DFT results

## non-crystalline In-Ga oxide of metal composition In:Ga = 3:1, In atom (bonded to 6 O at 2.10 to 2.56 Å), defect-free, quenched sample 5
LAK on r2SCAN geometries results
remark: such values missed their lab check, which had only other elements; a learned potential made the glass
QCC C_Q for In-115: 312 MHz

## a-InGaZnO (In:Ga:Zn = 3:1:1), In atom (bonded to 5 O; 3.37 Å from the defect) at an O vacancy (charge +2; the missing O was bonded to 2 In and 1 Ga; nearest metals Ga at 1.7 Å, In at 2.1 Å, In at 2.3 Å, In at 3.2 Å and Ga at 3.3 Å)
DFT (r2SCAN) results
remark: such values missed their lab check, which had only other elements; a learned potential made the glass
QCC C_Q for In-115: -183 MHz
quadrupolar asymmetry parameter η$_Q$: 0.52

## non-crystalline In-Ga oxide of metal composition In:Ga = 2:1, In atom (bonded to 5 O and 1 H; to 5 O without the defect; 1.80 Å from the defect) at interstitial H (charge -1; as H on metal; nearest metals In at 1.8 Å, In at 1.8 Å, Ga at 3.0 Å, Ga at 3.1 Å and In at 3.3 Å)
DFT (r2SCAN) results
remark: such values missed their lab check, which had only other elements; a learned potential made the glass; usually not the lowest form at this charge
QCC C_Q for In-115: 221 MHz
quadrupolar asymmetry parameter η$_Q$: 0.87

## non-crystalline In-Zn oxide of metal composition In:Zn = 2:1, In atom (bonded to 5 O; 3.96 Å from the defect) at an O vacancy holding one H (charge +1; as H on metal; the missing O was bonded to 4 In; nearest metals In at 1.9 Å, In at 2.4 Å, In at 2.4 Å, In at 2.8 Å and Zn at 3.5 Å)
LAK on r2SCAN geometries results
remark: such values missed their lab check, which had only other elements; a learned potential made the glass
QCC C_Q for In-115: 419 MHz

## a-InGaZnO (In:Ga:Zn = 4:1:1), In atom (neighbours O at 2.07, 2.11, 2.18 and 2.21 Å; H at 1.98 Å; nearest metal In at 3.26 Å; 1.98 Å from the defect) at an O vacancy holding one H (charge -1; as H on metal; the missing O was bonded to 4 In; nearest metals In at 1.8 Å, In at 2.1 Å, In at 2.5 Å, In at 2.5 Å and Ga at 3.4 Å)
LAK on r2SCAN geometries results
remark: such values missed their lab check, which had only other elements; a learned potential made the glass; it may ionize in a larger cell; metals trap two of the electrons, and in HSE06 such forms are almost never as stable as charge +1
QCC C_Q for In-115: -264 MHz
quadrupolar asymmetry parameter η$_Q$: 0.75

## a-InGaZnO (In:Ga:Zn = 10:1:1), In atom (with a share of the trapped electrons; neighbours O at 2.11, 2.15, 2.15 and 2.17 Å; nearest metal In at 2.99 Å; 1.99 Å from the defect) at an O vacancy holding one H (charge -1; as H on metal; the missing O was bonded to 4 In; nearest metals In at 2.0 Å, In at 2.0 Å, In at 2.5 Å, In at 2.5 Å and Zn at 3.4 Å)
LAK on r2SCAN geometries results
remark: such values missed their lab check, which had only other elements; a learned potential made the glass; it may ionize in a larger cell; metals trap two of the electrons, and in HSE06 such forms are almost never as stable as charge +1
QCC C_Q for In-115: -171 MHz
quadrupolar asymmetry parameter η$_Q$: 0.85

## a-InGaZnO (In:Ga:Zn = 3:2:1), In atom (bonded to 5 O; 3.66 Å from the defect) at interstitial H (charge -1; as a hydroxyl; nearest metals Ga at 2.6 Å, In at 2.7 Å, In at 2.8 Å, In at 3.0 Å and In at 3.4 Å)
DFT (r2SCAN) results
remark: such values missed their lab check, which had only other elements; a learned potential made the glass; it may ionize in a larger cell; metals trap two of the electrons, and in HSE06 such forms are almost never as stable as charge +1
QCC C_Q for In-115: -296 MHz
quadrupolar asymmetry parameter η$_Q$: 0.26

## amorphous InGaZnO4 of low density (4.75 g/cm³), In atom (bonded to 5 O; 3.94 Å from the defect) at interstitial H (charge -1; as a hydroxyl; nearest metals In at 2.5 Å, Zn at 2.7 Å, Zn at 2.7 Å, In at 3.6 Å and Ga at 3.6 Å)
HSE06 on r2SCAN geometries results
remark: such values missed their lab check, which had only other elements; a learned potential made the glass; metals trap two of the electrons, and in HSE06 such forms are almost never as stable as charge +1
QCC C_Q for In-115: 102 MHz

## non-crystalline In-Ga oxide of metal composition In:Ga = 1:1, In atom (bonded to 6 O; 3.60 Å from the defect) at an O vacancy (charge +2; the missing O was bonded to 2 In and 1 Ga; nearest metals In at 2.3 Å, In at 2.4 Å, Ga at 3.3 Å, In at 3.4 Å and In at 3.6 Å)
HSE06 on r2SCAN geometries results
remark: such values missed their lab check, which had only other elements; a learned potential made the glass
QCC C_Q for In-115: 184 MHz

## non-crystalline In-Zn oxide of metal composition In:Zn = 5:1, In atom (bonded to 6 O; to 7 O without the defect; 3.50 Å from the defect) at an O vacancy with one H 2.1 Å away (charge -1; as H on metal; the missing O was bonded to 3 In; the metals nearest to the vacant site are In at 1.7 Å, In at 1.8 Å, In at 2.2 Å, In at 3.6 Å and In at 3.9 Å)
DFT (r2SCAN) results
remark: such values missed their lab check, which had only other elements; a learned potential made the glass; the structure isn't a minimum in HSE06; metals trap two of the electrons, and in HSE06 such forms are almost never as stable as charge +1
QCC C_Q for In-115: 183 MHz
quadrupolar asymmetry parameter η$_Q$: 0.53

## non-crystalline In-Zn oxide of metal composition In:Zn = 1:2, In atom (bonded to 4 O and 1 H; to 4 O without the defect; 1.87 Å from the defect) at an O vacancy holding one H (charge +1; as H on metal; the missing O was bonded to 1 In and 3 Zn; nearest metals Zn at 1.7 Å, In at 1.9 Å, Zn at 2.2 Å, Zn at 2.7 Å and In at 3.3 Å)
LAK on r2SCAN geometries results
remark: such values missed their lab check, which had only other elements; a learned potential made the glass
QCC C_Q for In-115: -185 MHz